YAlTiO5 (C2/c)
functional: a fit to the RPA's screening (on r²SCAN's bands)
reciprocal screening length: 1.40 Å⁻¹

Be$_{2}$ZnSe$_{3}$ (Imm2)
functional: a fit to the RPA's screening (on r²SCAN's bands)
reciprocal screening length: 1.26 Å⁻¹